First-principles data

Formula & Symmetry & System & Functional & Result \\
\hline
Sr$_2$PtNSb & P4/mmm, No. 123 & $\mathrm{Pb_{Sb}}$, 1-in-6 replacement & optB88-vdW & density of states within about 0.4 eV of the Fermi level 0.330 states/eV per atom \\
A15 V3Pt & Pm-3n & - & PBEsol+SOC & density of states within about 0.4 eV of the Fermi level 1.240 states/eV per atom \\
Y$_2$Pd$_3$RhGe$_4$ & C222, No. 21 & $\mathrm{Pt_{Pd}}$ (4-fold site), 1-in-9 replacement & r2SCAN+SOC & density of states within about 0.4 eV of the Fermi level 0.459 states/eV per atom \\
SrHfPt & P4/nmm, No. 129 & $\mathrm{Sc_{Hf}}$, 1-in-8 replacement & r2SCAN-L & density of states within about 0.4 eV of the Fermi level 0.935 states/eV per atom \\
Fe$_{12}$B$_5$Si & Immm, No. 71 & neutral $\mathrm{v_{Fe}}$ (3-fold site), simulation box of 36 atoms & r2SCAN meta-GGA & density of states within about 0.4 eV of the Fermi level 0.562 states/eV per atom; spin polarisation near the Fermi level -34.70 %; net spin moment of the cell 52.14 μB; largest spin moment on one atom 2.720 μB \\
Ba2NiPd3P8 & P-4m2 & - & HISS+SOC & density of states within about 0.4 eV of the Fermi level 0.203 states/eV per atom; energy of mixing from BaPd2P4 and BaNi2P4 in the I4/mmm structure 9.583 meV/atom \\
Pd$_{13}$Cu$_3$ & Amm2, No. 38 & neutral $\mathrm{v_{Cu}}$ (next to 1 Cu and 11 Pd), simulation box of 32 atoms & DFT (PBEsol) & density of states within about 0.4 eV of the Fermi level 1.462 states/eV per atom \\
LaTa$_2$Ir$_2$ & I4/mmm, No. 139 & neutral $\mathrm{La_{Ta}}$, simulation box of 25 atoms & DFT (PBEsol) & density of states within about 0.4 eV of the Fermi level 0.595 states/eV per atom \\
Pd2CuIn & I4/mmm & - & HSE06 hybrid DFT & density of states within about 0.4 eV of the Fermi level 0.216 states/eV per atom \\
Sc$_3$SnO & C2/m, No. 12 & - & HSE06 hybrid DFT & density of states within about 0.4 eV of the Fermi level 0.490 states/eV per atom \\
half-Heusler MgPtSn & - & - & DFT (PBEsol) & density of states within about 0.4 eV of the Fermi level 0.423 states/eV per atom \\
Y$_2$Ni$_3$TiGe$_4$ & P$\bar{4}$m2, No. 115 & $\mathrm{Mn_{Ni}}$ (8-fold site), 1-in-12 replacement & HSE12s & density of states within about 0.4 eV of the Fermi level 0.358 states/eV per atom \\